crystal & space group & method & remark & formation enthalpy [eV/atom] \\
\hline
cubic SnPt7 & #225 & LDA & - & -0.2 \\
Ag7Cu & I4/mmm & SevenNet-l3i5 (machine-learned potential) & - & 0.0 \\
Sc6Zn6SnSi2 & C2/m & GGA-PBEsol & - & -0.5 \\
orthorhombic HgZnCdMgS4 & #25 & PBEsol+D3(BJ) & - & -0.9 \\
hexagonal LiEuP & #194 & HSE06 & doubtful: it includes the strain energy of another functional's geometry & -1.1 \\
trigonal Mo2HfS8 & #164 & GGA-PBEsol & doubtful: it includes the strain energy of another functional's geometry & -0.5 \\
monoclinic K6H4ClF & #12 & HSE06 & - & -0.9 \\
monoclinic RuRb4O4 & #12 & MACE-MPA-0+D3(BJ) (machine-learned potential) & - & -1.4 \\